{"formula": "reaction Ti(N(CH3)2)2Cl2* → Ti(N(CH3)2)Cl2* + N(CH3)2* on Si-terminated C54-TiSi2(111) precovered with 13.9 H per nm²", "case": "in-plane cell area 1.36 nm²", "xc": "RPBE//rev-vdW-DF2", "remark": "the surface itself rearranges; the layer rearranges into a higher form than its reference, and a lower one may exist; may include a further rebuilding of the surface; getting through the layer probably has a higher barrier; the reactant is unbound in this method, so this means little", "E_a from the adsorbed reactant [eV]": 1.52}